DFT results

Within r2SCAN+rVV10, the reaction N-W(NtBu)2(NMe2)* + N2H4 → N-W(NtBu)2(NHNH2)* + HNMe2 (co-reactant's ligand exchange; following N-H* + W(NtBu)2(NMe2)2 → N-W(NtBu)2(NMe2)* + HNMe2; the grafted W is bonded to one NH of the surface) on β-Si3N4(0001) with 6.0 NH2 and 6.0 NH per nm² (1.50 nm² cell) is found to have a change in the cell's outward dipole (after the step, with any gaseous product gone, from the surface before the step) of 0.01 e Å. a substrate-free HfO2 film 5 cation layers thick, cut parallel to the (111) plane of the non-polar Pbcn crystal (indexed in a 4.9 × 5.7 × 5.2 Å basis, double-sided H2O adsorption, 2 per side per 48 Å² cell) was studied in one-shot HSE06 on r2SCAN+rVV10 orbitals and geometries (remark: the same calculation in r2SCAN+rVV10 missed its lab check; it may have no barrier to the lower form; only metastable), where its surface energy (mean of both faces, relative to the crystal and free H2O at 0 K) equals 0.25 J/m². Iron incorporated on the hafnium sublattice (Fe_Hf) in hafnon (hafnium silicate) (charge 0, spin 3, about C1 symmetry, nucleus: O with 1 Si at 1.64 Å, 1 Fe at 2.11 Å and 1 Hf at 2.24 Å, 2.11 Å from the atom with the most spin) was studied in r2SCAN on HSE06 geometries (remark: the ground state is unsure), where its quadrupole coupling eQVzz/h of ¹⁷O equals 3.83 MHz and its net spin on the atom (in its Voronoi cell) equals 0.105 electrons. An N atom (in C2H6N; bonded to 2 C, and to 2 Re of the surface) of the adsorbed product of the step SiMe3(NMe2) → SiMe3* + NMe2* on clean Re(0001) surface (surface concentration Γ = 0.95 nm⁻²) was studied in r2SCAN ΔSCF on r2SCAN+rVV10 geometries (remark: its lab check passed, but had no case like this; the product may have lower forms), where its core-level N 1s binding energy (from the Fermi level, calibrated to one measured line) equals 398.49 eV. Within ωB97X-D3(BJ), the gas-phase insertion B(CH3)3 + SiHCl → CH3B(CH3)SiHClCH3 is found to have a Hirshfeld charge on the B in the product of 0.11 e and a Hirshfeld charge on the Si in the product of 0.28 e. Within HSE, an O vacancy near the interface of amorphous La2O3 on amorphous HfO2 (4.9 Å into the amorphous La2O3 from interface 1, at a site bonded to 4 La) (remark: one site in one model; the defect moves or rebonds away from this site) is found to have a net spin moment (charge state +2) of 0.00 μB and a shortest distance across the vacancy, La-La (charge state +2) of 3.79 Å. the reaction Ni(CO)4* → Ni(CO)3* + CO* on Ni-terminated δ-Ni2Si(100) (axes b < a < c) precovered with 13.4 Si per nm² (cell cross-section 1.05 nm^2) was studied in rev-vdW-DF2 (remark: this method missed its lab check on clean surfaces' barriers), where its energy of the transition state relative to the gas-phase reactant equals -0.63 eV. Aluminum incorporated on the silicon sublattice next to nitrogen on the oxygen site (Al_Si–N_O) in sinoite (disilicon dinitride oxide) (charge 0, spin 1, about C1 symmetry, nucleus: N with 3 Si at 1.69 to 1.74 Å, 2.74 Å from the atom with the most spin) was studied in HSE, where its isotropic ¹⁴N hyperfine coupling a equals 0.90 MHz, its axial ¹⁴N hyperfine coupling b (A∥ = a + 2b) equals 1.45 MHz, its quadrupole coupling eQVzz/h of ¹⁴N equals -1.84 MHz, its field-gradient asymmetry η equals 0.03, its net spin on the atom (in its Voronoi cell) equals 0.046 electrons and its net s spin on the atom (in its PAW sphere) equals 0.001 electrons. The reaction H2O(g) → OH* + H* (dissociative adsorption; OH goes to the Ga atom and H to the As atom) at a threefold atom at the trench's edge and the dimer atom that it bears (bare Ga and bare As) on clean GaAs(001)-β2(2×4) (2.55 nm² cell) was studied in rev-vdW-DF2//r2SCAN+rVV10 (remark: r2SCAN+rVV10 missed its lab check on barriers), where its activation barrier (from the adsorbed state) equals 1.21 eV, its transition-state energy (relative to the separated reactants) equals 0.54 eV and its reverse barrier equals 0.92 eV. The etch step CCl4(g) → CCl3 (on 2 Mg) + Cl (on 2 Mg), where the CCl3 is held only through its Cl, with no bond from its C to the surface (CCl4 breaking its C-Cl bond) on clean (100) facet of MgO (supercell cross-section 1.41 nm²) was studied in r2SCAN+rVV10 (remark: the saddle may be that of another motion; charges from the smooth valence density), where its Bader charge of the reacting Mg atom at the transition state equals 1.68 e, its Bader charge of the reacting O atom at the transition state equals -1.66 e, its Bader charge of the reacting C atom at the transition state equals 0.34 e and its Bader charge of the reacting Cl atom at the transition state equals -0.51 e. Within LAK on r2SCAN geometries, an O atom (neighbours Ga at 1.82 Å (which has 3 O), Ga at 1.88 Å (4 O), Ga at 2.19 Å (5 O); 2.92 Å from the defect) at an O vacancy (charge +1; the missing O was bonded to 3 Ga; nearest metals Ga at 1.6 Å, Ga at 1.8 Å, Ga at 2.1 Å, In at 3.1 Å and Ga at 3.6 Å) in In-Ga-O in the amorphous phase (In:Ga at. ratio 1:2) (remark: not checked against measurements; a learned potential made the glass; it may ionize in a larger cell; this form is never the stable one in HSE06) is found to have an isotropic ¹⁷O hyperfine coupling of -52.3 MHz, a principal ¹⁷O hyperfine value (smallest in size) of -41.9 MHz, a principal ¹⁷O hyperfine value (middle in size) of -42.5 MHz and a principal ¹⁷O hyperfine value (largest in size) of -72.5 MHz. The band of the bend of OH bonded to Hf (one mode per cell) at the reacting site after the step O-Hf(OMe)3* + H2O → O-Hf(OH)(OMe)2* + MeOH (earlier: Hf(OMe)4 monomer binds at O-H and loses OMe as MeOH) on SiO2(101) (α-cristobalite, 4.9 single silanols/nm²) (supercell cross-section 1.6 nm²) was studied in rev-vdW-DF2 (remark: not checked against measurements; the product may have lower forms; less sure, as it couples to atoms that were held), where its infrared intensity (per cell, field normal to the surface) equals 5.5 km/mol. Within LAK on r2SCAN geometries, an O atom (bonded to 3 Ga; 3.34 Å from the defect) at an O vacancy with one H 4.1 Å away (charge -1; as H on metal; the missing O was bonded to 2 Ga and 1 Zn; the metals nearest to the vacant site are Zn at 1.3 Å, Ga at 1.4 Å, Ga at 2.5 Å, Ga at 3.3 Å and Ga at 3.7 Å) in Ga-Zn-O in the amorphous phase (Ga:Zn at. ratio 2:1) (remark: such values missed their lab check; a learned potential made the glass; metals trap two of the electrons; includes a lasting rearrangement of the glass) is found to have a quadrupole coupling C_Q of ¹⁷O of 5.45 MHz. the reaction Ti(N(CH3)2)2Cl2* → Ti(N(CH3)2)Cl2* + N(CH3)2* on Al-terminated Al3Ti(110) precovered with 8.6 Cl per nm² (cell cross-section 1.4 nm^2) was studied in optB88-vdW//rev-vdW-DF2 (remark: the same calculation in rev-vdW-DF2 missed its lab check on clean surfaces' barriers; the surface itself rearranges; the program warned about an electronic state; may include a further rebuilding of the surface; the layer is metastable; only an estimate, as no saddle converged; it binds differently on the clean surface), where its energy of the transition state less that on the clean surface, both relative to the gas equals 4.16 eV. the aqueous cleavage of the V-O bond of VO(OH)2-OVO(OH)2 (a cluster model of V2O5) by F⁻ (3 further explicit waters, etchant at 1 mol/L, a path on which the metal first binds the new group) was studied in r2SCAN-D4/SMD//B3LYP-D4 (remark: this method missed its lab check; the vibrations don't confirm a saddle; the metal has fewer neighbors than in many solids, so may react far more easily than its film; the metal may hold too few waters; ωB97M-V's barriers on metals are below measured ones; forms with a further bridge, which can be much lower, were left out), where its Gibbs energy barrier at 25 °C (largest rise from the reactants or any minimum reached first) equals 53.6 kJ/mol and its log10 of the Eyring rate per bond in s⁻¹ (25 °C, 1 mol/L of etchant) equals 3.4. Germanium incorporated on the aluminum sublattice next to zinc incorporated on the aluminum sublattice (Ge_Al–Zn_Al) in α-aluminum oxide (charge -1, spin 1/2, about C3 symmetry, nucleus: Al with 6 O at 1.85 to 2.00 Å, 3.56 Å from the atom with the most spin, mean of 3 alike) was studied in HSE (remark: this charge is never the stable one), where its quadrupole coupling eQVzz/h of ²⁷Al equals -3.95 MHz, its field-gradient asymmetry η equals 0.61, its net spin on the atom (in its Voronoi cell) equals 0.002 electrons, its net p spin on the atom (in its PAW sphere) equals 0.001 electrons and its net d spin on the atom (in its PAW sphere) equals 0.001 electrons.